At the HSE06 level, the (10-11) surface of LiSbS2 (R-3) (ending in Sb over S, from the bulk band edges) shows a CBM depth below vacuum of 3.75 eV.
According to HSE06, tetragonal Ag1 Ga1 Te2(110) (I$\bar{4}$2d) (terminated by Te over AgGa, from the bulk band edges) has a CBM depth below vacuum of 4.14 eV.
At the r2SCAN level, triclinic B4 O12 Sc3 Y1(010) (P$\bar{1}$) (terminated by O over O and Sc$_{2}$B$_{2}$O$_{2}$, from the bulk band edges) shows a CBM depth below vacuum of 2.67 eV.
According to r2SCAN+rVV10, monoclinic Ag2 Cd1 Se2 Si1 Te2(001) (C2) (terminated by half a plane of Cd over Te, from the bulk band edges) has a CBM depth below vacuum of 4.55 eV.
At the r2SCAN+rVV10 level, trigonal La2 S2 Te1(0001) (P$\bar{3}$m1) (terminated by S over La, from the bulk band edges) shows a CBM depth below vacuum of 3.75 eV.
According to HSE06, orthorhombic Cu1 La3 O2 S3(100) (Pnma) (terminated by S over LaO, from the bulk band edges) has a CBM depth below vacuum of 3.36 eV.
According to r2SCAN, trigonal Ca1 O8 Zn7(11$\bar{2}$0) (P3m1) (terminated by O over Zn$_{4}$O$_{2}$, from the bulk band edges) has a CBM depth below vacuum of 4.85 eV.
According to r2SCAN, the (0001) surface of Sr3Mg2Cu2As4 (P-3m1) (ending in Mg over As, from the bulk band edges) has a CBM depth below vacuum of 2.20 eV.
According to r2SCAN, monoclinic Sr$_{2}$SiO$_{4}$(10$\bar{1}$) (terminated by 2 O over O, from the bulk band edges) has a CBM depth below vacuum of 0.27 eV.
At the HSE06 level, monoclinic Mn1 O4 Pd1(100) (C2/m) (terminated by 2 O over MnPd, from the bulk band edges) shows a CBM depth below vacuum of 6.17 eV.
According to r2SCAN, cubic Bi12 O20 Sn1(110) (I23) (terminated by half a plane of Bi over 3 O, from the bulk band edges) has a CBM depth below vacuum of 2.84 eV.
According to r2SCAN+rVV10, orthorhombic As1 In3 S1 Se2(010) (Pmn2$_{1}$) (terminated by In over Se, from the bulk band edges) has a CBM depth below vacuum of 5.47 eV.